Simulation summary

1. Si(001)-2×1 with all other surface sites capped by H, band of the antisymmetric Si-H stretch of SiH2 bonded to two Si (one mode per cell) at the reacting site after the step Si2H6(g) → Si2H5* + H* (at the two atoms of one dimer (bare Si and bare Si)), slab model with a cell area of 2.4 nm²: PBEsol (remark: the product may have lower forms) mean bond length ⟨r⟩ of the stretching bonds 1.502 Å
2. α-cristobalite SiO2(101) with 4.9 single silanols per nm², band of the O-H stretch of OH bonded to Si (one mode per cell) at the reacting site after the step O-H* + Mo(NtBu)2(NMe2)2 → O-Mo(NtBu)2(NMe2)* + HNMe2, 1.6 nm² cell: r²SCAN+rVV10 (remark: the product may have lower forms) mean bond length ⟨r⟩ of the stretching bonds 0.964 Å, axial component of the bond's Cartesian interatomic force constant 49.0 eV/Å²